Computed values

Compound	System	Method	Remark	Result
hydrogen interstitial (H_i) in a-In-Ga-Zn-O with In:Ga:Zn = 2:1:1	171-atom supercell, sample 5, EF at the CBM, referenced to ½H2	HSE06	a learned potential made the glass; the activation energy is too high, to judge by measurements	formation plus migration energy for long-range diffusion, from the lowest-energy site, charge state +1 0.15 eV
amorphous In-Ga-Zn-O (In:Ga:Zn = 3:1:1)	In atom (bonded to 5 O; 3.31 Å from the defect) at an O vacancy holding one H (charge +1; as H on metal; the missing O was bonded to 2 In, 1 Ga and 1 Zn; nearest metals Ga at 1.8 Å, Zn at 2.3 Å, In at 2.6 Å, In at 2.9 Å and In at 3.1 Å)	HSE06 on r2SCAN geometries	such values missed their lab check, which had only other elements; a learned potential made the glass; the sign means little, as η is near 1	indium-115 quadrupolar coupling C_Q 131 MHz
neutral complex [Sn(HSO4)(SO4)(OH)(H2O)3] in water	octahedral, singlet, ligand bound by 2 sulfuryl O, protonated at sulfuryl O; ligand, in any protonation state: sulfate	B3LYP-D4/C-PCM with no outer waters	-	maximum harmonic frequency ω_max 3764 1/cm
F-modified Cl-Si(111) (originally one Cl on each top Si, 2.6 F/nm² in place of Cl)	recoil ejection of F from the surface, T = 0 K, cell area A = 1.15 nm², outward recoil ⊥ surface, F bound to 1 surface Si, height −0.45 Å relative to the topmost atom	r2SCAN molecular dynamics	not checked against measurements	outward E_kin of F after escape (estimate for 6.708 eV recoil) 0.13 eV; outward E_kin of F after escape (estimate for 8.326 eV recoil) 2.06 eV